Simulation summary

With hybrid DFT (HSE06), we obtain for W_i in ferroelectric LiNbO3 (R3c) a nearest-neighbor W-O distance (charge state +4) of 1.95 Å, a nearest-neighbor W-O distance (charge state +1) of 2.04 Å and a nearest-neighbor W-O distance (charge state 0) of 2.09 Å.

Calculations on interstitial W in α-Al2O3 (R-3c) with hybrid DFT (HSE06) yield a nearest-neighbor W-O distance (charge state +6) of 1.77 Å, a nearest-neighbor W-O distance (charge state +2) of 2.07 Å, a nearest-neighbor W-O distance (charge state +1) of 2.12 Å, a nearest-neighbor W-O distance (charge state 0) of 2.18 Å and a nearest-neighbor W-O distance (charge state -2) of 2.17 Å.

Calculations on W_i in rhombohedral ordered PbZr0.5Ti0.5O3 (R3m) with hybrid DFT (HSE06) yield a nearest-neighbor W-O distance (charge state +6) of 1.84 Å, a nearest-neighbor W-O distance (charge state +4) of 1.85 Å, a nearest-neighbor W-O distance (charge state +3) of 1.86 Å, a nearest-neighbor W-O distance (charge state +2) of 2.03 Å, a nearest-neighbor W-O distance (charge state +1) of 2.08 Å and a nearest-neighbor W-O distance (charge state 0) of 2.11 Å.

Calculations on W on Sr's site in cubic SrTiO3 (Pm-3m) with hybrid DFT (HSE06) (remark: this charge state isn't settled) yield a nearest-neighbor W-O distance (charge state +4) of 1.72 Å, a displacement of W from the lattice site in charge state +4 of 0.76 Å, a nearest-neighbor W-O distance (charge state +2) of 1.97 Å and a displacement of W from the lattice site in charge state +2 of 0.94 Å.